{"compound": "gas-phase protolysis Rh(MeCp)(chd) + HBr → Rh(chd)Br + MeCpH", "system": "MeCpH: 1-methylcyclopentadiene, chd: 1,3-cyclohexadiene", "method": "ωB97X-D3(BJ)", "Rh-Br distance (new bond, first product) [Å]": 2.38, "Rh–Br Mayer bond order in the first product (new bond)": 0.85, "partial atomic charge (Hirshfeld) on Rh in product 1 [e]": 0.29, "distance between the newly bonded H and C atoms in the second product [Å]": 1.11, "BO_Mayer(H–C) of the new bond in product 2": 0.92}